When the (100) surface of MgP4 [P21/c] is calculated with r2SCAN, the surface energy per unit area is 0.72 J/m2.
We ran r2SCAN on GaCo2Zr2 [Immm, #71] and found that its square root of the Fermi-surface average of v_F² is 3.67 10⁵ m/s, its unscreened plasma frequency along a is 4.37 eV, its b-axis plasma frequency is 2.94 eV and its unscreened plasma frequency along c is 3.96 eV.